Zn₃CdTe₄ (P3m1, #156), neutral Zn-site vacancy (site 2 of 3), pure-element reservoirs, 32-atom supercell / GGA-PBE (remark: doubtful: it includes the strain energy of another functional's geometry) / formation energy: 2.01 eV